| crystal | space group | case | theory | result |
|---|---|---|---|---|
| orthorhombic ZnSiN2(100) surface | Pna21 | 10.5 Å thin film | AM05 | CBM depth below vacuum 3.3 eV |
| ordered Na0.5Li0.5Ta0.5Nb0.5O3 | R3 | - | MACE-MPA-0 (machine-learned potential) | Voigt–Reuss–Hill shear modulus 36.11 GPa; aggregate Young's modulus Y (VRH) 93.25 GPa; stiffness matrix element C11 183.7 GPa; stiffness matrix element C12 85.49 GPa; stiffness matrix element C13 19.62 GPa; stiffness matrix element C33 105.0 GPa |
| Cu3Sn | - | (0001) film, about 8 Å thick, with Ga for the outermost Sn | DFT (PBE) | vacuum work function 4.7 eV |
| TiRu3O8 | Cmmm | - | DFT (PBEsol) | cell length a 6.541 angstrom; b lattice parameter 6.556 angstrom; c-axis lattice parameter 5.812 angstrom |